Task: estimate the r²SCAN result for the Hf–vacancy complex (Hf_Al–V_O) in rhombohedral LaAlO₃ (lowest-energy structure taken separately for each charge) (remark: rough, as the host's stress is far from linear; not checked against measurements).
Answer: pressure derivative of the (0/-1) level position above the valence-band maximum 5 meV/GPa and pressure coefficient of EC − ε(0/-1) -11 meV/GPa

Task: estimate the DD-r2SCAN result for the Mg–N complex (Mg_Si–N_O) in low quartz (SiO₂) (lowest-energy structure taken separately for each charge) (remark: depends on the cell's size; its two charges lie on unlike sites or axes; not checked against measurements).
Answer: pressure derivative of the (+1/0) level position above the valence-band maximum -1 meV/GPa and pressure coefficient of EC − ε(+1/0) 130 meV/GPa

Task: estimate the HSE result for Na on Zn's site next to a vacancy of Zn in zinc-blende ZnS (F-43m) (in its lowest form at each charge) (remark: the pair may not be bound; an unsure charge correction; not checked against measurements).
Answer: pressure derivative of the (-1/-3) level position above the valence-band maximum 6 meV/GPa and pressure coefficient of EC − ε(-1/-3) 57 meV/GPa